Simulation summary

According to DFT (r2SCAN), Cu2Ga2STe3 in C2 has a formation energy of -0.41 eV/atom.
According to DFT (r2SCAN), CdPd in Pnma has a formation energy of -0.39 eV/atom.
According to SCAN, IrZnNaH6 in F-43m has a formation energy of -0.22 eV/atom.
According to mBEEF, CaSbNO2 in Ima2 has a formation energy of -1.50 eV/atom.
At the RPA@r2SCAN level, Na2SnTeO6 in R3 shows a formation energy of -1.74 eV/atom.
At the WC level, Ta2Ba3O8 in R-3m shows a formation energy of -3.15 eV/atom.
At the DFT (r2SCAN) level, Al2ZnCoY in I4mm shows a formation energy of -0.38 eV/atom.
According to SCAN+rVV10, Mo2VTa2 in R-3m has a formation energy of -0.11 eV/atom.
At the PET-OMAD-S (machine-learned potential) level, In2Ga5As7 in I-4m2 shows a formation energy of -0.26 eV/atom.
According to DFT-PBEsol, PdO2F in C222_1 has a formation energy of -0.53 eV/atom.
At the DFT (r2SCAN) level, Pt6ScY2Ca3 in C2 shows a formation energy of -1.12 eV/atom.
At the DFT (r2SCAN) level, PbGe3Si6 in Imm2 shows a formation energy of 0.11 eV/atom.
At the DFT (r2SCAN) level, MgLa2GeO6 in C2/m shows a formation energy of -3.12 eV/atom.
At the r2SCAN+SOC level, Al2AgCuSe2Te2 in P1 shows a formation energy of -0.56 eV/atom.
According to AM05, AgSc2Mg in Fm-3m has a formation energy of -0.13 eV/atom.
According to PET-OMat-S (machine-learned potential), Ge5SiN8 in F-43m has a formation energy of -0.12 eV/atom.
According to DFT (r2SCAN), SnCSi in P-3m1 has a formation energy of 0.43 eV/atom.
According to r2SCAN+rVV10, Al3Ir4Mo in P4/mmm has a formation energy of -0.65 eV/atom.
According to rVV10, YScTi in I4mm (remark: doubtful: it includes the strain energy of another functional's geometry) has a formation energy of 0.17 eV/atom.
According to hybrid DFT (HSE06), Mg4P2O in I4/mmm has a formation energy of -1.27 eV/atom.
At the DFT (LDA) level, RuMgO4 in Pnc2 shows a formation energy of -1.84 eV/atom.
According to hybrid DFT (HSE06), In2LuRbI6 in R3 has a formation energy of -1.23 eV/atom.
According to TM, Pt2ZrSSe5 in Cm (remark: doubtful: it includes the strain energy of another functional's geometry) has a formation energy of -0.68 eV/atom.
At the PET-OMat-S (machine-learned potential) level, Ir2ZrHfAs2 in P-4m2 shows a formation energy of -0.91 eV/atom.
According to DFT-PBEsol, MgBaTe2 in R3m has a formation energy of -1.23 eV/atom.
According to hybrid DFT (HSE06), Ni4SrO8 in R-3m has a formation energy of -1.26 eV/atom.
At the SevenNet-0 (machine-learned potential) level, PbSnGe3Si3 in Pm shows a formation energy of 0.19 eV/atom.
According to r2SCAN+D3(BJ), Ag2CS3 in P21/m has a formation energy of 0.05 eV/atom.
According to SCAN, GaNaTe2 in I4/mcm (remark: doubtful: it includes the strain energy of another functional's geometry) has a formation energy of -0.66 eV/atom.
According to DFT (r2SCAN), GaLa4PS2 in P2/m has a formation energy of -1.82 eV/atom.
At the r2SCAN+rVV10 level, Ti3S2Se4 in P-3m1 shows a formation energy of -1.40 eV/atom.
According to DFT (r2SCAN), HgPb5S6 in P-3m1 has a formation energy of -0.58 eV/atom.